Computed values

Task: estimate the r²SCAN result for CsCl-type RhMg (space group Pm-3m).
Answer: melting point 1705 K, Poisson's ratio (Hill average) 0.283, longitudinal speed of sound in a polycrystal 5.510 km/s, transverse speed of sound in a polycrystal 3.031 km/s and elastic Debye temperature 410.3 K

Task: estimate the GGA-PBE result for CsCl-type PdAl ((110) biaxial strain, ε = +1%) (remark: without LO-TO splitting).
Answer: highest zone-center phonon 229 cm-1

Task: estimate the PET-MAD-S 1.6 (machine-learned potential) result for ordered PbGe₀.₅Sn₀.₅ (space group P3m1, #156).
Answer: formation energy 0.18 eV/atom

Task: estimate the MACE-MPA-0 (machine-learned potential) result for Nb₃TaC₃Si (space group P3m1, #156).
Answer: lowest optical phonon at the zone centre (negative if imaginary) 51.91 cm⁻¹

Task: estimate the GGA-PBE result for VNiSn (space group Cmcm, #63).
Answer: magnetic moment 0.00 μB/atom

Q: What does GGA-PBE give for B1 scandium mononitride?
A: The longitudinal speed of sound in a polycrystal is 9.779 km/s, the transverse speed of sound in a polycrystal is 6.052 km/s and the elastic Debye temperature is 879.5 K.
Experimentally, ScN (Fm-3m) has a Debye temperature of 721 K.

Task: estimate the r²SCAN result for K₃As₅O₉ (space group P31m, #157).
Answer: formation energy -1.52 eV/atom

Task: estimate the GGA-PBE result for NbZr₂O₆ (space group P-3m1, #164).
Answer: volume 10.9 Å³/atom

Q: What does LDA give for smithsonite (zinc carbonate) (space group R-3c, #167)?
A: The mean electronic relative permittivity is 3.476, the long-wavelength refractive index (mean over directions) is 1.864 and the birefringence (extraordinary less ordinary index) is -0.248.
Experiment gives it a refractive index of 1.7 and a size of the birefringence of 0.23 (smithsonite, at 589 nm).

Q: What does GGA-PBEsol give for a sheet of Na₂H₆SnO₆ (remark: doubtful)?
A: The hole mass (harmonic mean over directions) is 2.601 m_e.

Task: estimate the GGA-PBE result for CaLaTa₂O₆ (space group Fm-3m, #225).
Answer: Poisson's ratio (Hill average) 0.419

Q: What does GGA-PBE give for In₂HfZrSi₂ (space group P-3m1, #164) (at a pressure of 6 GPa)?
A: The lattice constant a is 4.721 Å, the lattice constant c is 5.738 Å, the density is 8.329 g/cm³, the mean distance to the nearest neighbour is 2.774 Å, the shortest distance from Si to its first shell of neighbours is 2.726 Å and the longest distance from Si to its first shell of neighbours is 3.097 Å.

Task: estimate the HSE06+D3(BJ) result for K₃BiO₃ (space group P2₁3, #198).
Answer: computed smallest direct gap 4.518 eV

Task: estimate the PET-MAD-S 1.6+D3(BJ) (machine-learned potential) result for Mg₂SO (space group P4/mmm, #123) ((001) biaxial strain, ε = -1%).
Answer: energy relative to the unstrained cell 2.067 meV/atom and mean in-plane stress, positive in tension -2.464 GPa

Q: What does MACE-MPA-0+D3(BJ) (machine-learned potential) give for CaMg₂PBi (space group P3m1, #156) ((11-20) biaxial strain, ε = +3.6%) (remark: without LO-TO splitting)?
A: The highest zone-center phonon is 285 cm-1.

Q: What does GGA-PBE give for zinc-blende cadmium(II) oxide ((110) biaxial strain, ε = -1%)?
A: The energy relative to the unstrained cell is 1.218 meV/atom and the mean in-plane stress, positive in tension is -1.088 GPa.

Task: estimate the GW (G0W0 from PBE) result for ordered Hf₀.₅Zr₀.₅O₂ (space group Cmmm, #65) (under uniaxial strain of +0.8% in the [001] direction).
Answer: computed band gap 5.25 eV

Task: estimate the MACE-MPA-0 (machine-learned potential) result for ordered Sn₀.₂₅Ge₀.₇₅Te (space group Cm, #8) ((001) biaxial strain, ε = -1.2%).
Answer: energy relative to the unstrained cell 0.829 meV/atom and mean in-plane stress, positive in tension -0.365 GPa

Task: estimate the rSCAN result for Ta₃WO₈ (space group Cmmm, #65).
Answer: density of states within about 0.4 eV of the Fermi level 0.398 states/eV per atom

Q: What does rSCAN give for Ir₄NiSi₁₀ (space group I4/m, #87)?
A: The computed band gap is 0.00 eV.

Task: estimate the GGA-PBEsol result for AuCu3-type ScPd₃.
Answer: density of states within about 0.2 eV of the Fermi level 0.666 states/eV per atom and mean Fermi velocity 3.624 10⁵ m/s

Task: estimate the GGA-PBEsol result for BaMgTe₂O₇ (space group Ama2, #40) (under uniaxial strain of -3% in the [100] direction) (remark: doubtful).
Answer: hole mass (harmonic mean over directions) 1.442 m_e

Q: What does MACE-MPA-0 (machine-learned potential) give for Cu2CoPtAl4 (space group Cmmm) (-1% biaxial strain in the (100) plane) (remark: doubtful: it relaxed to a cell whose proportions differ from the given one's by over 8%)?
A: The energy relative to the unstrained cell is 0.653 meV/atom and the mean in-plane stress, positive in tension is -0.815 GPa.

Q: What does GGA-PBEsol give for Ga₄P₂SbAs (space group Cm, #8) ((001) biaxial strain, ε = -2.4%)?
A: The computed band gap is 0.00 eV.

Task: estimate the GGA-PBE result for Mg₂SnGeO₆ (space group R3, #146).
Answer: volume 10.8 Å³/atom

Task: estimate the GGA-PBE result for ordered Sc₀.₇₅In₀.₂₅N (space group Pm-3m, #221) ((001) biaxial strain, ε = -0.8%) (remark: doubtful).
Answer: mean electronic relative permittivity 11.87 and long-wavelength refractive index (mean over directions) 3.446

Task: estimate the GGA-PBE result for TaTiRe2 (space group P2/m).
Answer: density of states within about 0.2 eV of the Fermi level 0.519 states/eV per atom

Task: estimate the SevenNet-l3i5 (machine-learned potential) result for GeZnO2 (space group P3m1) (remark: doubtful: it relaxed to a cell whose proportions differ from the given one's by over 8%).
Answer: volume 14.9 Å³/atom

Q: What does LDA give for litharge (lead monoxide) (-1.5% equibiaxial strain in (001), other strain components zero) (remark: without LO-TO splitting)?
A: The highest zone-center phonon is 468 cm-1.

Q: What does GGA-PBEsol give for InGa4AlP6 (space group Cm) (+1% biaxial strain in the (100) plane) (remark: doubtful)?
A: The electron effective mass is 0.31 m_e.

Task: estimate the GGA-PBEsol result for YScInN₃ (space group Imm2, #44) ((001) biaxial strain, ε = -2.4%).
Answer: lattice constant a 3.225 Å, lattice constant b 4.573 Å, lattice constant c 9.964 Å, density 6.569 g/cm³, mean distance to the nearest neighbour 2.260 Å and shortest distance from Y to its first shell of neighbours 2.292 Å

Task: estimate the PET-MAD-S 1.6 (machine-learned potential) result for Cu₂InAlO₄ (space group C2/m, #12) (uniaxially strained by +1.6% along [010], zero transverse strain).
Answer: energy relative to the unstrained cell 1.920 meV/atom and uniaxial stress, positive in tension 3.269 GPa